DFT results

Task: estimate the vdW-DF-C09 result for a sheet of LuOBr (two layers, parallel, Br over Br).
Answer: electron affinity 3.47 eV

Task: estimate the PET-OMat-S (machine-learned potential) result for Ni2SnSb (space group Amm2).
Answer: volume 16.8 Å³/atom

Q: What does DFT (PBEsol) give for CuNiSn$_4$ (space group P4/mmm, No. 123)?
A: The volume is 20.7 Å³/atom.

Task: estimate the DFT-LDA result for an isolated sheet of PbSeTeZn (bilayer, 0° twist, Se atop Zn) (remark: doubtful).
Answer: electron affinity 4.82 eV